DFT results

crystal & symmetry & experiment & functional & formation energy from the elements [eV per atom] \\
\hline
KSbTe2 & Fd-3m & - & r²SCAN+rVV10 & -0.58 \\
RhLaGeSi & Cmcm & - & DFT (r2SCAN) & -0.92 \\
B6Bi & Pm-3m & - & DFT (r2SCAN) & 0.37 \\
AlGaBr4 & I-42m & - & r²SCAN+D4 & -1.04 \\
GaSbCl6 & P21/c & - & r²SCAN+rVV10 & -1.24 \\
AlBe3CuPd & R3m & - & DFT (r2SCAN) & -0.40 \\
BeOsSi & P4/nmm & - & DFT (r2SCAN) & -0.34 \\
Zn2Cu4Pd & C2/m & - & DFT (r2SCAN) & -0.18 \\
Sn2NaCl5 & I4/mcm & - & r²SCAN+rVV10 & -1.41 \\
ZnN2O6 & R-3 & ZnN2O6 (Pa-3): formation enthalpy = -483.7 kJ/mol (298 K) & r²SCAN+rVV10 & -0.63 \\
Pb2CdPd3 & P6/mmm & - & DFT (r2SCAN) & -0.28 \\
cotunnite-type PbBr2 & Pnma & formation enthalpy = -278.7 kJ/mol & rev-vdW-DF2 & -0.93 \\